Q³ α-cristobalite SiO2(101) surface (4.9 SiOH nm⁻²), band of the skeletal bend at C bonded to three C and Ru (mixed with the skeletal bend at Ru bonded to five C and two O; the 4th highest in wavenumber of 4 such; one mode per cell) at the reacting site after the step O-H* + Ru(EtCp)(dmpd) → O-Ru(dmpd)* + EtCpH (dmpd = 2,4-dimethylpentadienyl), 1.6 nm² supercell
functional: r2SCAN+rVV10
remark: the product may have lower forms
share of the named motion in the band: 52 %